| compound | system | method | shortest nonbonded W···F distance between adsorbate W and surface F [Å] | largest change in W-F bond length on adsorption [Å] |
|---|---|---|---|---|
| WF6 on fluorinated r-SnO2(110) with terminal and bridging F densities of 4.7 and 4.7 nm⁻² | coverage 0.78 per nm², intact | r²SCAN+rVV10 | 3.43 | 0.010 |